DFT results

## monoclinic HfO2 (P21/c), Y on Hf's site next to interstitial Li, charge 0, atom: Li with 5 O at 1.82 to 2.15 Å and 3 Hf at 2.43 to 2.85 Å, part of the defect
DFT (r2SCAN) results
ground-state q_Bader(Li): 0.82 e

## Li_i in amorphous Ta50C25N25, largest interstitial voids as initial sites, relaxed, arithmetic mean over sites
DFT (r2SCAN) results
remark: a learned potential made the glass
Li Bader charge in the transition state for the lowest-barrier migration hop: 0.84 e
atoms-in-molecules (AIM) volume of Li at the saddle of the easiest diffusion jump: 2.8 Å^3
μ(Li) at the saddle point, lowest-barrier hop: 0 μ_B
closest-atom distance from Li at the transition state of the lowest-barrier diffusion hop: 1.90 Å

## Nb4N3 (I4/mmm), migration of the lithium interstitial
DFT (r2SCAN) results
q_Bader(Li) at the transition state: 0.80 e
μ(Li) at the transition state: 0 μ_B
transition-state relaxation volume: 9.8 Å^3
minimum Li-N distance at the transition state: 1.71 Å
minimum Li-Nb distance at the transition state: 2.05 Å